Computed values

Compound  Space group  Theory  Result  lab value
KZr3O2N2  R-3m  r²SCAN  theoretical density 5.89 g/cm3; atomization energy per atom 6.47 eV/atom; DOS at EF 0.311 per eV per atom  -
nickel cobalt gallium oxide Ni4Co4Ga3O16  No. 115  r²SCAN  theoretical density 5.89 g/cm3; formation energy with respect to competing phases 31 meV per atom; atomization energy per atom 4.82 eV/atom; DOS at EF 0.22 per eV per atom  -
praseodymium nickel antimonide PrNiSb2  No. 129  r²SCAN  theoretical density 7.67 g/cm3; formation energy with respect to competing phases 44 meV per atom; DOS at EF 0.57 per eV per atom  -
InSe  Pnnm  r2SCAN+rVV10  theoretical density 6.12 g/cm3; formation energy with respect to competing phases 16 meV per atom; atomization energy per atom 3.31 eV/atom  InSe (rhombohedral, R3m): density 5.59 g/cm³
LaZr2Pt intermetallic  No. 133  r²SCAN  theoretical density 8.91 g/cm3; formation energy with respect to competing phases 199 meV per atom; atomization energy per atom 5.73 eV/atom; DOS at EF 1.10 per eV per atom  -
BaLi2O5Sc2Sr2Te2  No. 139  r²SCAN  theoretical density 4.91 g/cm3; atomization energy per atom 5.35 eV/atom  -
LaAg2Cd8In intermetallic  No. 141  r²SCAN  theoretical density 8.65 g/cm3; formation energy with respect to competing phases 10 meV per atom; atomization energy per atom 1.93 eV/atom; DOS at EF 0.20 per eV per atom  -
BaNb2O6 (barium metaniobate)  No. 55  r²SCAN  theoretical density 5.57 g/cm3; formation energy with respect to competing phases -51 meV per atom; atomization energy per atom 6.67 eV/atom  BaNb2O6 (orthorhombic): density 5.44 g/cm³ (298 K)
zirconium indium boride ZrInB  No. 164  r2SCAN+rVV10  theoretical density 7.19 g/cm3; formation energy with respect to competing phases 120 meV per atom; atomization energy per atom 5.59 eV/atom; DOS at EF 0.63 per eV per atom  -
CrB2  I41/amd  r²SCAN  theoretical density 5.24 g/cm3; formation energy with respect to competing phases 6 meV per atom; atomization energy per atom 5.63 eV/atom; DOS at EF 0.39 per eV per atom  CrB2 (P6/mmm): density 5.2 g/cm³ (theoretical density)
Al4Si3O12  P21212  r²SCAN  theoretical density 3.71 g/cm3; atomization energy per atom 6.39 eV/atom  -
copper tantalum selenide CuTa2Se4  No. 31  r²SCAN  theoretical density 8.57 g/cm3; formation energy with respect to competing phases 11 meV per atom; atomization energy per atom 5.07 eV/atom; DOS at EF 0.29 per eV per atom  -
niobium tungsten molybdenum oxide Nb2WMoO11  No. 11  r2SCAN+rVV10  theoretical density 5.46 g/cm3; atomization energy per atom 6.45 eV/atom  -
TlVO3 (thallium metavanadate)  No. 62  r2SCAN+U+rVV10  theoretical density 6.13 g/cm3; formation energy with respect to competing phases 19 meV per atom  TlVO3 (Pbcm): density 6.09 g/cm³ (290 K)
GeSeS  P42/nmc  r2SCAN+D4  theoretical density 4.06 g/cm3; formation energy with respect to competing phases 23 meV per atom  GeSeS (β): density 3.6 g/cm³ (after shock compression)
cerium manganese nitride Ce2MnN3  No. 71  PBEsol  theoretical density 8.03 g/cm3; DOS at EF 0.46 per eV per atom  -
scandium hafnium tungsten carbide ScHfW3C5  No. 25  r²SCAN  theoretical density 12.65 g/cm3; formation energy with respect to competing phases 14 meV per atom; atomization energy per atom 7.70 eV/atom; DOS at EF 0.33 per eV per atom  -
palladium selenide Pd33Se4  No. 123  r2SCAN+rVV10  theoretical density 11.20 g/cm3; formation energy with respect to competing phases 38 meV per atom; atomization energy per atom 4.32 eV/atom; DOS at EF 1.00 per eV per atom  -
Br2CsI4RbSn2  No. 26  r2SCAN+rVV10  theoretical density 4.45 g/cm3; formation energy with respect to competing phases 19 meV per atom; atomization energy per atom 2.86 eV/atom  -
barium nickel oxide Ba3NiO4  No. 63  r²SCAN  theoretical density 5.99 g/cm3; formation energy with respect to competing phases 54 meV per atom; atomization energy per atom 5.12 eV/atom  -
barium platinum hydride Ba2PtH4  No. 57  r²SCAN  theoretical density 6.10 g/cm3; formation energy with respect to competing phases 27 meV per atom; atomization energy per atom 3.40 eV/atom  -
lanthanum indium telluride LaInTe  No. 129  r2SCAN+rVV10  theoretical density 6.88 g/cm3; formation energy with respect to competing phases 149 meV per atom; atomization energy per atom 4.29 eV/atom; DOS at EF 0.77 per eV per atom  -
hafnium lead carbide Hf3PbC2  No. 194  r²SCAN  theoretical density 13.20 g/cm3; atomization energy per atom 7.06 eV/atom; DOS at EF 0.25 per eV per atom  -
In2KLa2N3Y2  No. 166  r²SCAN  theoretical density 5.65 g/cm3; formation energy with respect to competing phases 190 meV per atom; atomization energy per atom 4.71 eV/atom; DOS at EF 0.50 per eV per atom  -